formula  symmetry  system  expt.  theory  result
rhombohedral PdNi2Sn4  No. 166  at 12 GPa  -  DFT-r2SCAN  unit-cell edge length a 4.032 Å; lattice parameter c 26.07 Å; mass density 9.483 g/cm³; mean distance to the closest neighbouring atom 2.544 Å; shortest bond length from Pd to its first coordination sphere 2.576 Å; d_max from Pd to its first coordination shell 2.692 Å
cubic GaSb  -  -  a = 6.095 Å (diamond-like), density 5.619 g/cm³ (single crystal, 293 K)  DFT-r2SCAN  unit-cell edge length a 6.131 Å; mass density 5.518 g/cm³; mean distance to the closest neighbouring atom 2.655 Å; average distance from Ga to its 4 nearest neighbors 2.655 Å
InAl3P3Sb  R3m  -  -  DFT-r2SCAN  unit-cell edge length a 4.066 Å; lattice parameter c 40.01 Å; mass density 3.569 g/cm³; mean distance to the closest neighbouring atom 2.432 Å
PdTe2  P-3m1  -  a = 4.037, c = 5.126 Å (Cd(OH)2 type, 293 K, X-ray powder diffraction), density 8.29 g/cm³ (CdI2 type, polycrystal)  DFT-PBEsol  unit-cell edge length a 4.036 Å; lattice parameter c 5.085 Å; mass density 8.372 g/cm³; mean distance to the closest neighbouring atom 2.697 Å; average distance from Pd to its 6 nearest neighbors 2.697 Å
orthorhombic BaInGa2Ge  No. 44  -  -  DFT-r2SCAN  unit-cell edge length a 4.715 Å; b lattice parameter 4.942 Å; lattice parameter c 10.60 Å; mass density 6.244 g/cm³; mean distance to the closest neighbouring atom 2.819 Å
triclinic Ba2Se3  No. 2  -  -  DFT-PBEsol  unit-cell edge length a 5.092 Å; b lattice parameter 5.122 Å; lattice parameter c 6.617 Å; mass density 5.198 g/cm³; mean distance to the closest neighbouring atom 2.894 Å; ⟨d_NN⟩ for Se 2.693 Å
monoclinic Zn3Al  No. 12  -2% biaxial strain in the (010) plane  -  DFT-r2SCAN  unit-cell edge length a 8.599 Å; lattice parameter c 4.619 Å; mean distance to the closest neighbouring atom 2.579 Å; shortest bond length from Zn to its first coordination sphere 2.574 Å
MnIn  P4/mmm  -  -  DFT-PBEsol  unit-cell edge length a 2.902 Å; lattice parameter c 3.868 Å; mass density 8.654 g/cm³; mean distance to the closest neighbouring atom 2.820 Å
tetragonal LaLuZrGa2  No. 119  at 2 GPa  -  DFT-r2SCAN  unit-cell edge length a 4.428 Å; lattice parameter c 12.35 Å; mass density 7.469 g/cm³; mean distance to the closest neighbouring atom 2.821 Å; shortest bond length from Lu to its first coordination sphere 2.881 Å; d_max from Lu to its first coordination shell 3.131 Å
trigonal ScAl3N4  No. 156  +1% biaxial strain in the (0001) plane  -  DFT-r2SCAN  unit-cell edge length a 3.227 Å; lattice parameter c 10.20 Å; mass density 3.283 g/cm³; mean distance to the closest neighbouring atom 1.915 Å; shortest bond length from N to its first coordination sphere 1.883 Å; d_max from N to its first coordination shell 2.166 Å
monoclinic Si2SnGe  No. 9  -1% uniaxial strain along [001]  -  DFT-HSE06  unit-cell edge length a 8.168 Å; b lattice parameter 8.195 Å; lattice parameter c 6.956 Å; mass density 4.318 g/cm³; mean distance to the closest neighbouring atom 2.426 Å; shortest bond length from Ge to its first coordination sphere 2.410 Å
monoclinic Pt3Ag2  No. 12  -  -  DFT-PBEsol  unit-cell edge length a 4.777 Å; b lattice parameter 2.767 Å; lattice parameter c 11.82 Å; mass density 17.17 g/cm³; mean distance to the closest neighbouring atom 2.760 Å; average distance from Ag to its 12 nearest neighbors 2.801 Å
CdAs2  I4122  -1.6% uniaxial strain along [001]  unstrained CdAs2 (tetragonal, I4122): a = 7.95, c = 4.68 Å, density 5.8 g/cm³  DFT-HSE06  unit-cell edge length a 8.109 Å; lattice parameter c 4.632 Å; mass density 5.718 g/cm³; mean distance to the closest neighbouring atom 2.528 Å; shortest bond length from Cd to its first coordination sphere 2.719 Å; d_max from Cd to its first coordination shell 2.719 Å
tetragonal Al3PAs2  No. 119  -  -  DFT-r2SCAN  unit-cell edge length a 3.967 Å; lattice parameter c 16.81 Å; mass density 3.287 g/cm³; mean distance to the closest neighbouring atom 2.419 Å; shortest bond length from Al to its first coordination sphere 2.392 Å; d_max from Al to its first coordination shell 2.447 Å
Rb2LiIrBr6  P-3m1  -1.2% biaxial strain in the (11-20) plane  -  DFT-r2SCAN  unit-cell edge length a 7.340 Å; lattice parameter c 6.365 Å; mass density 4.709 g/cm³; mean distance to the closest neighbouring atom 2.742 Å; shortest bond length from Br to its first coordination sphere 2.509 Å; d_max from Br to its first coordination shell 2.684 Å
monoclinic Ta4NbW  No. 12  -  -  DFT-r2SCAN  unit-cell edge length a 10.39 Å; b lattice parameter 3.265 Å; lattice parameter c 6.576 Å; mass density 15.71 g/cm³; mean distance to the closest neighbouring atom 2.800 Å; conventional unit-cell parameter β 108.5 °